Computed values

We ran PBE on Hf3Ni4Ge4 [Immm] and found that its E_form is -0.66 eV per atom.